Crystal, Case, Functional, Remark, Result
amorphous Ga-Zn oxide (Ga:Zn = 1:2), "Ga atom (bonded to 4 O at 1.80 to 1.88 Å) (the 3rd highest in coupling of 3 such), defect-free, quenched sample 4", r2SCAN with semicore states, such values missed their lab check; a learned potential made the glass, ⁷¹Ga C_Q -12.2 MHz
"amorphous mixed oxide of indium, gallium and zinc in the atomic proportions 1:2:1", "Ga atom (bonded to 4 O; 3.40 Å from the defect) at an O vacancy holding one H (charge -1; as H on metal; the missing O was bonded to 1 In, 1 Ga and 1 Zn; nearest metals Zn at 1.7 Å, Ga at 1.9 Å, In at 2.6 Å, Ga at 3.0 Å and Ga at 3.4 Å)", r2SCAN meta-GGA, "such values missed their lab check; a learned potential made the glass; it may ionize in a larger cell; metals trap two of the electrons, and in HSE06 such forms are almost never as stable as charge +1", ⁷¹Ga C_Q 8.6 MHz; EFG asymmetry parameter η 0.86
amorphous Ga-Zn oxide (Ga:Zn = 1:1), "Ga atom (bonded to 4 O; 2.07 Å from the defect) at an O vacancy (charge +2; the missing O was bonded to 2 Ga and 1 Zn; nearest metals Ga at 2.0 Å, Ga at 2.1 Å, Zn at 2.5 Å, Ga at 3.3 Å and Ga at 3.4 Å)", HSE06 on r2SCAN geometries, such values missed their lab check; a learned potential made the glass, ⁷¹Ga C_Q -19.4 MHz
amorphous In-Ga oxide (In:Ga = 1:5), "Ga atom (bonded to 5 O at 1.85 to 2.27 Å), defect-free, quenched sample 6", LAK on r2SCAN geometries, such values missed their lab check; a learned potential made the glass, ⁷¹Ga C_Q -13.7 MHz
amorphous indium-gallium oxide (1:1 In:Ga), "Ga atom (bonded to 6 O; to 5 O without the defect; 3.49 Å from the defect) at interstitial H (charge -1; as a hydroxyl; nearest metals Ga at 2.4 Å, In at 2.7 Å, In at 2.8 Å, Ga at 3.0 Å and Ga at 3.1 Å)", LAK on r2SCAN geometries, "such values missed their lab check; a learned potential made the glass; it may ionize in a larger cell; metals trap two of the electrons, and in HSE06 such forms are almost never as stable as charge +1", ⁷¹Ga C_Q -23.6 MHz
amorphous indium-gallium oxide (2:1 In:Ga), "Ga atom (bonded to 6 O; to 5 O without the defect; 2.58 Å from the defect) at an O vacancy holding two H (charge +2; as one H on metal and a hydroxyl; the missing O was bonded to 2 In and 1 Ga; nearest metals Ga at 1.9 Å, In at 2.2 Å, In at 2.2 Å, In at 3.4 Å and In at 3.7 Å)", LAK on r2SCAN geometries, such values missed their lab check; a learned potential made the glass, ⁷¹Ga C_Q 24.9 MHz
"amorphous mixed oxide of indium, gallium and zinc in the atomic proportions 3:1:1", "Ga atom (bonded to 5 O at 1.87 to 2.08 Å), undefected host, quenched structure no. 8", LAK on r2SCAN geometries, such values missed their lab check; a learned potential made the glass, ⁷¹Ga C_Q 11.3 MHz
"amorphous mixed oxide of indium, gallium and zinc in the atomic proportions 1:4:1", "Ga atom (bonded to 4 O; 3.31 Å from the defect) at interstitial H (charge -1; as H on metal; nearest metals Ga at 1.6 Å, Ga at 1.8 Å, Zn at 2.8 Å, Ga at 3.1 Å and In at 3.2 Å)", r2SCAN meta-GGA, such values missed their lab check; a learned potential made the glass; usually not the lowest form at this charge, ⁷¹Ga C_Q -14.7 MHz; EFG asymmetry parameter η 0.64
"amorphous mixed oxide of indium, gallium and zinc in the atomic proportions 2:1:1", "Ga atom (neighbours O at 1.91, 1.93, 1.95 and 2.05 Å; H at 1.59 Å; nearest metal Ga at 3.00 Å; 1.59 Å from the defect) at an O vacancy holding one H (charge -1; as H on metal; the missing O was bonded to 1 In, 1 Ga and 1 Zn; nearest metals Zn at 1.5 Å, Ga at 1.8 Å, In at 2.0 Å, Ga at 2.7 Å and Zn at 3.5 Å)", LAK on r2SCAN geometries, "such values missed their lab check; a learned potential made the glass; the structure isn't a minimum in HSE06; it may ionize in a larger cell; metals trap two of the electrons, and in HSE06 such forms are almost never as stable as charge +1; the sign means little, as η is near 1", ⁷¹Ga C_Q -16.0 MHz; EFG asymmetry parameter η 0.91
a-Ga2O3, "Ga atom (bonded to 5 O; 3.19 Å from the defect) at interstitial H (charge -1; as H on metal; nearest metals Ga at 1.6 Å, Ga at 2.5 Å, Ga at 3.0 Å, Ga at 3.2 Å and Ga at 3.3 Å)", r2SCAN meta-GGA, such values missed their lab check; a learned potential made the glass; usually not the lowest form at this charge; includes a lasting rearrangement of the glass, ⁷¹Ga C_Q 16.5 MHz; EFG asymmetry parameter η 0.66
amorphous In-Ga oxide (In:Ga = 1:2), "Ga atom (bonded to 6 O; 3.15 Å from the defect) at interstitial H (charge -1; as H on metal; nearest metals In at 1.7 Å, In at 2.3 Å, Ga at 3.0 Å, In at 3.1 Å and Ga at 3.1 Å)", r2SCAN meta-GGA, such values missed their lab check; a learned potential made the glass; usually not the lowest form at this charge, ⁷¹Ga C_Q 23.3 MHz; EFG asymmetry parameter η 0.55
amorphous gallium-zinc oxide (2:1 Ga:Zn), "Ga atom (bonded to 4 O and 1 H; to 5 O without the defect; 1.95 Å from the defect) at an O vacancy holding one H (charge +1; as H on metal; the missing O was bonded to 3 Ga; nearest metals Ga at 1.7 Å, Ga at 2.1 Å, Ga at 3.0 Å, Ga at 3.0 Å and Zn at 3.1 Å)", LAK on r2SCAN geometries, such values missed their lab check; a learned potential made the glass, ⁷¹Ga C_Q 30.5 MHz
"amorphous mixed oxide of indium, gallium and zinc in the atomic proportions 1:3:2", "Ga atom (bonded to 4 O; 2.60 Å from the defect) at an O vacancy (charge +2; the missing O was bonded to 2 Ga and 1 Zn; nearest metals Ga at 1.9 Å, Zn at 2.6 Å, Ga at 2.6 Å, Ga at 3.3 Å and Zn at 3.4 Å)", LAK on r2SCAN geometries, such values missed their lab check; a learned potential made the glass, ⁷¹Ga C_Q 37.5 MHz
InGaZnO4 quenched into the amorphous state at 3 K ps⁻¹, "Ga atom (bonded to 4 O; 3.18 Å from the defect) at an O vacancy with one H 3.4 Å away (charge -1; as H on metal; the missing O was bonded to 2 Ga and 2 Zn; the metals nearest to the vacant site are Zn at 1.3 Å, Zn at 1.6 Å, Ga at 2.3 Å, In at 2.8 Å and Ga at 3.2 Å)", LAK on r2SCAN geometries, "such values missed their lab check; a learned potential made the glass; it may ionize in a larger cell; metals trap two of the electrons, and in HSE06 such forms are almost never as stable as charge +1", ⁷¹Ga C_Q 21.0 MHz
amorphous Ga-Zn oxide (Ga:Zn = 5:1), "Ga atom (bonded to 4 O; 2.74 Å from the defect) at interstitial H (charge -1; as H on metal; nearest metals Ga at 1.5 Å, Zn at 2.2 Å, Ga at 2.7 Å, Ga at 3.0 Å and Ga at 3.3 Å)", r2SCAN meta-GGA, such values missed their lab check; a learned potential made the glass; usually not the lowest form at this charge; includes a lasting rearrangement of the glass, ⁷¹Ga C_Q 6.1 MHz; EFG asymmetry parameter η 0.59
"amorphous mixed oxide of indium, gallium and zinc in the atomic proportions 3:2:1", "Ga atom (bonded to 5 O at 1.87 to 2.01 Å), undefected host, quenched structure no. 5", LAK on r2SCAN geometries, such values missed their lab check; a learned potential made the glass, ⁷¹Ga C_Q -11.1 MHz
"amorphous mixed oxide of indium, gallium and zinc in the atomic proportions 1:3:6", "Ga atom (neighbours O at 1.79, 1.90, 1.91 and 1.94 Å; nearest metal Ga at 2.81 Å; 2.4 Å from the defect) at an O vacancy (charge +2; the missing O was bonded to 1 Ga and 2 Zn; nearest metals Zn at 1.8 Å, Ga at 2.4 Å, Zn at 2.5 Å, Zn at 2.7 Å and Ga at 2.8 Å)", r2SCAN meta-GGA, "such values missed their lab check; a learned potential made the glass; includes a lasting rearrangement of the glass; the sign means little, as η is near 1", ⁷¹Ga C_Q 29.2 MHz; EFG asymmetry parameter η 0.98
amorphous In-Ga oxide (In:Ga = 3:1), "Ga atom (bonded to 5 O; 3.04 Å from the defect) at an O vacancy with one H 2.6 Å away (charge -1; as H on metal; the missing O was bonded to 3 In; the metals nearest to the vacant site are In at 1.6 Å, In at 2.2 Å, In at 2.5 Å, In at 2.8 Å and Ga at 3.0 Å)", LAK on r2SCAN geometries, "such values missed their lab check; a learned potential made the glass; it may ionize in a larger cell; metals trap two of the electrons, and in HSE06 such forms are almost never as stable as charge +1", ⁷¹Ga C_Q 22.8 MHz
"amorphous mixed oxide of indium, gallium and zinc in the atomic proportions 2:3:1", "Ga atom (bonded to 4 O; 2.69 Å from the defect) at interstitial H (charge -1; as H on metal; nearest metals Ga at 1.5 Å, Ga at 2.5 Å, Ga at 2.7 Å, In at 2.9 Å and In at 3.2 Å)", HSE06 on r2SCAN geometries, such values missed their lab check; a learned potential made the glass; usually not the lowest form at this charge, ⁷¹Ga C_Q 8.9 MHz